DFT results

an S vacancy near the interface of amorphous Al2O3 on monolayer MoS2, 1.5 Å into the monolayer MoS2 from interface 1, at a site bonded to 3 Mo by TASK (remark: one site in one model; one charge is only metastable; a broken-symmetry spin state; the same calculation in HSE06 missed its lab check) => E(-1/-2) − Ev, 1L-MoS2 2.06 eV
an S vacancy with added H near the interface of amorphous SiO2 on monolayer MoS2, 1.5 Å into the monolayer MoS2 from interface 1 by HISS (remark: one site in one model; one charge is only metastable; the same calculation in HSE06 missed its lab check) => E(-1/-2) − Ev, 1L-MoS2 2.66 eV
S-vacancy–2H complex near the interface of an amorphous HfO2 overlayer on monolayer MoS2, at a depth of 1.5 Å in single-layer MoS2 from interface 1 by HISS (remark: one site in one model; the passivant doesn't stay bonded at the defect; its depth differs with its charge; the same calculation in HSE06 missed its lab check) => E(+3/+2) − Ev, 1L-MoS2 0.01 eV